Computed values

Calculations on monoclinic AgCuF4 in P21/c, #14 with PET-MAD-S 1.6 (machine-learned potential) yield a cell volume per atom of 12.9 A^3/atom.
With PBEsol+D3(BJ), we obtain for a (11-20) slab of trigonal ordered Mg0.5Zn0.5S0.5Se0.5 in P3m1, #156 (8.1 Å slab) (remark: doubtful: it includes the strain energy of another functional's geometry) a γ_surf of 0.74 J m⁻².